DFT results

Within HSE06, the V_Br⁰ defect in Ba1 Br6 Ca2 in No. 162 (27-atom supercell, referenced to the pure elements) is found to have a formation energy of 4.32 eV.
The Vac_O⁰ defect (site 1 of 3) in O7 V3 in No. 59 (supercell size: 40 atoms, chemical potential limit: O-rich) was studied in vdW-DF (remark: doubtful: it includes the strain energy of another functional's geometry), where its formation energy equals 2.78 eV.
The V_Se⁰ defect (site 1 of 6) in Cd5 Se6 Zn1 in No. 156 (36-atom supercell, referenced to the pure elements) was studied in r2SCAN, where its formation energy equals 3.01 eV.
The F_i⁰ defect in Te8 Ti1 Zr3 in No. 12 (24-atom supercell, referenced to the pure elements) was studied in HSE06+D3(BJ) (remark: doubtful: it includes the strain energy of another functional's geometry), where its formation energy equals -2.01 eV.
The V_Pd⁰ defect in CuPt-type PdAg (supercell size: 32 atoms, chemical potential limit: Pd-rich) was studied in SevenNet-l3i5 (machine-learned potential), where its formation energy equals 1.30 eV.
The V_In⁰ defect (next to 4 As) in Al4 As3 In2 Sb3 in No. 156 (48-atom supercell, referenced to the pure elements) was studied in PET-OMat-S+D3(BJ) (machine-learned potential), where its formation energy equals 2.95 eV.
Within optB88-vdW, the Vac_F⁰ defect (site 2 of 2) in Ba1 F6 K1 V1 in No. 156 (27-atom supercell, referenced to the pure elements) (remark: doubtful: it includes the strain energy of another functional's geometry) is found to have a formation energy of 5.57 eV.
A neutral Rh vacancy in RuRh4 in C2/m (30-atom cell, Rh-rich) was studied in vdW-DF-C09 (remark: doubtful: it includes the strain energy of another functional's geometry), where its formation energy equals 2.45 eV.